Computed values

At the r2SCAN level, MgZrS2 (P3m1) shows a bulk modulus B_0 of 110 GPa.
At the PBE level, LiMgCuGe (F-43m) shows a crystallographic density D_x of 4.56 g/cm3, an E_hull (compound itself excluded from the hull) of 115 meV per atom, a cohesive energy per atom of 2.76 eV atom⁻¹ and an electronic density of states at the Fermi level N(E_F) of 0.12 per eV per atom.
According to r2SCAN, SrCu2ZnO4 (P4/mmm) has a magnetic moment per atom of 0.00 μB/atom.
According to r2SCAN, Cs6FeMo2O10 (P1) has a volume of 26.4 Å3/atom.